DFT results

[transition-state theory on optB88-vdW//r2SCAN+rVV10] bare W(110), reaction MoCl5 → MoCl4* + Cl* at a full inhibitor layer of (3-aminopropyl)triethoxysilane (bound by APTES → SiC7H18NO2* + C2H5O*; 1.3 per nm²), less one molecule per cell,, 1.48 nm² cell, gas at 10 Pa (remark: not checked against measurements; its electronic state is in doubt; other bonds change too; the product can fall back, so it assumes a further step that takes 1 s; with estimated vibrations): log10 of the net rate per site in s⁻¹, ignoring competing reactions (250 °C) = 3.3, log10 of the net rate per site in s⁻¹, ignoring competing reactions (400 °C) = 2.8, log10 of the net rate per site in s⁻¹, ignoring competing reactions (550 °C) = 2.5
[transition-state theory on r2SCAN+rVV10] bare Ru(0001), reaction Hf(MeCp)2Me(OMe) → C14H19HfO* + H* (by C-H scission; Hf(MeCp)2Me(OMe) = methoxo(methyl)bis(methylcyclopentadienyl)hafnium), 1.01 nm² cell, gas at 10 Pa (remark: this method missed its lab check on sticking probabilities; crowded by its periodic images; other bonds change too): log10 of the reverse rate constant in s⁻¹ (250 °C) = 4.7, log10 of the reaction probability per collision (250 °C) = 0.0
[transition-state theory on r2SCAN+rVV10] α-cristobalite SiO2(101) with 4.9 single silanols per nm², reaction O-H* + Mo(PhEt)2 → O-Mo(PhEt)(PhEt·H)* (Mo(PhEt)2 = bis(ethylbenzene)molybdenum), 1.63 nm² cell, gas at 10 Pa (remark: this method missed its lab check on sticking probabilities; a lower path may exist; the product can fall back, so it assumes a further step that takes 1 s): log10 of the net rate per site in s⁻¹, ignoring competing reactions (150 °C) = -8.8, log10 of the net rate per site in s⁻¹, ignoring competing reactions (250 °C) = -10.1, log10 of the net rate per site in s⁻¹, ignoring competing reactions (350 °C) = -11.0, log10 of the net rate per site in s⁻¹, ignoring competing reactions (450 °C) = -11.6
[transition-state theory on rev-vdW-DF2//r2SCAN+rVV10] bare Cu(111), triisobutylaluminium adsorbed, 1.48 nm² cell (remark: this method missed its lab check on desorption): Arrhenius activation energy of molecular desorption (250 °C) = 1.38 eV, log10 of the rate constant of molecular desorption in s⁻¹ (150 °C) = 2.1, log10 of the rate constant of molecular desorption in s⁻¹ (250 °C) = 5.3, log10 of the rate constant of molecular desorption in s⁻¹ (350 °C) = 7.4, log10 of the rate constant of molecular desorption in s⁻¹ (450 °C) = 8.9
[transition-state theory on ωB97M-V//r2SCAN+rVV10] a-HfO2 slab with 6.7 surface OH per nm², reaction Ge2H6 → Ge2H5* + H* (with the H going to the surface's O), lateral cell area 1.19 nm², under 10 Pa of gas (remark: r2SCAN+rVV10 missed its lab check on sticking probabilities; one patch of a glass that a learned potential made; other bonds change too; the product can fall back, so it assumes a further step that takes 1 s; with estimated vibrations): log10 of the net rate per site in s⁻¹, ignoring competing reactions (150 °C) = -10.4, log10 of the net rate per site in s⁻¹, ignoring competing reactions (250 °C) = -10.9, log10 of the net rate per site in s⁻¹, ignoring competing reactions (350 °C) = -11.3, log10 of the net rate per site in s⁻¹, ignoring competing reactions (450 °C) = -11.5
[transition-state theory on HSE06-D3(BJ)//r2SCAN+rVV10] Ge(100) (2×1) reconstructed surface with every dimer atom capped by one H, reaction Ge-H* + B2H6 → Ge-B2H5* + H2, lateral cell area 1.28 nm², under 10 Pa of gas (remark: not checked against measurements; other bonds change too): log10 of the rate constant of desorption of the gaseous product in s⁻¹ (250 °C) = 12.2
[transition-state theory on rev-vdW-DF2//r2SCAN+rVV10] bare TiN(100), Si2Cl6 adsorbed on a full inhibitor layer of aniline (bound by aniline → C6H6N* + ½ H2; 4.5 per nm²), 1.78 nm² cell, gas at 10 Pa (remark: not checked against measurements; its electronic state is in doubt; with estimated vibrations): log10 of the equilibrium fractional coverage by the intact molecule, ignoring reactions (400 °C) = -11.2
[optB88-vdW//r2SCAN+rVV10] bare Pt(111) slab, reaction Hf(NMe2)4 → Hf(NMe2)3* + NMe2* (Hf(NMe2)4 = tetrakis(dimethylamido)hafnium) at a full inhibitor layer of butylphosphonic acid (bound by BuPO3H2 → PC4H10O3* + ½ H2; 4.8 per nm²), lateral cell area: 1.67 nm² (remark: not checked against measurements; a surface atom is drawn up, over an unknown barrier; from a constrained structure, not a true saddle; the inhibitors move aside, over an unknown barrier): transition-state energy (relative to the separated reactants) = 2.15 eV, activation barrier (from the adsorbed state) = 3.53 eV, shift of the transition-state energy by the inhibitor (inhibited less uninhibited surface, each at its best site) = 4.81 eV
[r2SCAN+rVV10] a-Al2O3 slab with 7.2 surface OH per nm², MoO2Cl2 adsorbed on a full inhibitor layer of butylsilane (bound by SiH3(nBu) + H* → SiC4H11* + H2; 2.7 per nm²), less one molecule per cell,, lateral cell area: 1.11 nm² (remark: not checked against measurements; one patch of a glass that a learned potential made; the slab has a lower form): molecular adsorption energy (negative if bound) = -0.79 eV
[r2SCAN+rVV10] amorphous Si3N4 surface with 4.3 F atoms and 4.3 NH groups per nm², reaction N-H* + Ru(dmbd)(CO)3 → N-Ru(CO)3(dmbd·H)* (Ru(dmbd)(CO)3 = tricarbonyl(2,3-dimethylbutadiene)ruthenium), lateral cell area: 1.16 nm² (remark: its edge-sharing tetrahedra may be unusually reactive; one patch of a glass that a learned potential made; the slab has a lower form): length of the new H-C bond in the product = 1.08 Å, length of the new Ru-N bond in the product = 2.16 Å
[transition-state theory on optB88-vdW//r2SCAN+rVV10] bare Mo(110), dicarbonyl(methylcyclopentadienyl)(nitrosyl)molybdenum adsorbed on a full inhibitor layer of aniline (bound by aniline → C6H6N* + ½ H2; 2.6 per nm²), 1.54 nm² cell (remark: not checked against measurements; with estimated vibrations): Arrhenius activation energy of molecular desorption (250 °C) = 0.73 eV, log10 of the rate constant of molecular desorption in s⁻¹ (150 °C) = 9.1, log10 of the rate constant of molecular desorption in s⁻¹ (250 °C) = 10.8, log10 of the rate constant of molecular desorption in s⁻¹ (350 °C) = 11.9
[r2SCAN+rVV10] bare Co(0001) slab, bis(cyclopentadienyl)ruthenium adsorbed, lateral cell area: 0.84 nm² (remark: crowded by its periodic images; the adsorbed molecule has a nearly broken bond): change in the cell's dipole moment on adsorption (positive if its positive end points outward) = 0.82 e Å, change in work function on adsorption = -1.76 eV, zero-point correction to the adsorption energy = -0.15 eV, harmonic entropy of adsorption (250 °C, 1 bar) = -154 J/(mol K)